Fe-Co-Ni compound Fe$_{3}$Co$_{2}$Ni (#65), +2% (001) biaxial strain
functional: PBE
total magnetic moment per atom: 2.08 μB per atom

quaternary Heusler AlCoMnV (#216)
functional: SevenNet-0 (machine-learned potential)
lowest zone-center optical phonon frequency (negative if imaginary): 109.2 1/cm

A15 PtNb$_{3}$ (#223), -2% uniaxial deformation along [110]
functional: PBEsol
volumetric mass density: 11.75 g cm⁻³
avg. NN distance r$_{NN}$: 2.624 angstrom
shortest bond length from Nb to its first coordination sphere: 2.550 angstrom
maximum distance from Nb to its first-shell neighbors: 3.170 angstrom
mean transverse strain ε$_{trans}$: 0.701 %
measured: unstrained PtNb3 (Pm-3n): density = 11.5 g/cm³

barium strontium zirconium oxide (Ba$_{2}$SrZr$_{3}$O$_{9}$) (#164)
functional: PBE
calculated energy gap: 3.17 eV

ordered Hf$_{0.5}$Zr$_{0.5}$Br$_{4}$ (#3)
functional: PBE+D3(BJ)
V/N: 32.3 Å³/atom

La-In compound La$_{5}$In$_{3}$ (#193)
functional: PBE+D3(BJ)
remark: doubtful: it relaxed to a cell whose proportions differ from the given one's by over 8%; without LO-TO splitting
ω$_{max}$(Γ): 126 1/cm

lanthanum bismuth iron oxide (LaBiFe$_{2}$O$_{6}$) (#146)
functional: PBEsol
E$_{f}$: -1.90 eV/atom

ordered Sn$_{0.5}$Si$_{0.5}$O$_{2}$ (#20)
functional: PBE+D3(BJ)
remark: doubtful: it includes the strain energy of another functional's geometry
E$_{f}$: -2.08 eV/atom

YCo3 (R-3m), -1.6% biaxial strain in the (0001) plane
functional: PET-OMat-S (machine-learned potential)
E(ε) − E(0): 4.581 meV atom⁻¹
mean in-plane stress σ$_{∥}$ (positive = tensile): -3.382 GPa

Na-Pd compound NaPd$_{3}$ (#139)
functional: PBEsol
electronic density of states near the Fermi level (within about 0.2 eV): 1.151 states/eV per atom
Fermi-surface average of v$_{F}$: 2.150 10⁵ m/s

gallium iodide (GaI) (#12)
functional: rev-vdW-DF2
average distance from the Ga site to the atoms in its nearest-neighbour shell: 3.060 angstrom

barium nickel vanadium oxide (Ba$_{3}$NiV$_{2}$O$_{9}$) (#194)
functional: PBE+U
a-axis lattice constant: 5.760 angstrom
c: 13.94 angstrom

titanium vanadium oxide (TiVO$_{4}$) (#119)
functional: PET-OMat-S (machine-learned potential)
V/N: 11.6 Å³/atom

half-Heusler PtTiGe (#216)
functional: PBE
E$_{f}$: -0.87 eV/atom

ordered Ga$_{0.125}$Sc$_{0.875}$N (#25)
functional: PBEsol
hole conductivity effective mass (directional harmonic mean): 2.275 mₑ

BaCuTiO4 (I4mm), at 2 GPa
functional: PBEsol
calculated energy gap: 0.00 eV